Simulation summary

Crystal & Symmetry & Case & Theory & Result \\
\hline
HfZr$_4$C$_2$N$_3$ & R-3m, #166 & uniaxial strain ∥ [0001]: +3.6%, transverse dimensions constant & PET-OMat-S (machine-learned potential) & energy relative to the unstrained cell 19.62 meV/atom; uniaxial stress, positive in tension 13.72 GPa \\
fluorite-type vanadium dihydride & - & - & DFT (LDA) & density of states within about 0.2 eV of the Fermi level 0.438 states/eV per atom; mean Fermi velocity 3.640 10⁵ m/s; shear modulus (Hill average) 99.85 GPa; Young's modulus (Hill average) 256.9 GPa; elastic constant C11 324.6 GPa; elastic constant C12 138.7 GPa \\